Simulation summary

compound; space group; case; functional; result
TiCoIrZn; No. 216; 193Ir Mössbauer spectrum; r2SCAN meta-GGA; Ir Mössbauer shift δ (w.r.t. Ir metal) 0.91 mm/s
MgRu₂O₆; No. 150; -; r2SCAN meta-GGA; "single-crystal elastic constant C11 375 GPa; single-crystal elastic constant C12 145 GPa; single-crystal elastic constant C13 165 GPa; single-crystal elastic constant C33 286 GPa; single-crystal elastic constant C44 172 GPa; single-crystal elastic constant C14 1.7 GPa"
YbPdSn; P-62m; -; r2SCAN meta-GGA; "5d orbital population per Yb atom (occupied states) 1.9; occupied Yb 5d band center relative to the Fermi level -3.33 eV; 4f orbital population per Yb atom (occupied states) 13.7; occupied Yb 4f band center relative to the Fermi level -0.30 eV; 4d orbital population per Pd atom (occupied states) 9.3; occupied Pd 4d band center relative to the Fermi level -3.39 eV"
Hf3ZrAl8; P3m1; -; r2SCAN meta-GGA; "single-crystal elastic constant C11 269 GPa; single-crystal elastic constant C12 53.1 GPa; single-crystal elastic constant C13 62.1 GPa; single-crystal elastic constant C33 248 GPa; single-crystal elastic constant C44 97.2 GPa; single-crystal elastic constant C14 1.6 GPa"